First-principles data

We ran r²SCAN+rVV10 on SrI2 [Pnma] and found that its K/G is 2.04, its longitudinal wave velocity is 2.66 km/s, its transverse sound velocity is 1.45 km/s, its average speed of sound is 1.61 km/s, its Debye temperature is 138 K and its minimum phonon thermal conductivity is 0.25 W m⁻¹ K⁻¹. When Cr<sub>2</sub>Rh<sub>9</sub>Pd [#123] is calculated with r²SCAN, the atomic volume is 13.7 Å³ per atom.